Calculated properties

[r²SCAN+rVV10] dimerized Ge(100)-(2×1) surface saturated with one H atom per dimer atom, reaction Ge2H6 → GeH3* + GeH3*, 1.28 nm² cell: Ge-Ge distance at the transition state (a bond that the reaction forms, shorter of two) = 2.92 Å, Ge-Ge distance at the transition state (a bond that the reaction forms, longer of two) = 2.95 Å, Ge-Ge distance at the transition state (a bond that the reaction breaks) = 2.47 Å, lower bound on the transition state's imaginary frequency = 249 cm-1